Crystal, Case, Method, net unpaired spin on all chlorine atoms combined [electrons], net unpaired spin on all oxygen atoms combined [electrons], net unpaired spin on all zirconium atoms combined [electrons]
monoclinic ZrO₂, "chlorine at the oxygen position (Cl_O), 0 charge state, spin-1/2, at the O site with 3 Zr neighbors at an average distance of 2.09 Å, near-C1 symmetry", r²SCAN on HSE06 geometries, 0.01, 0.28, 0.70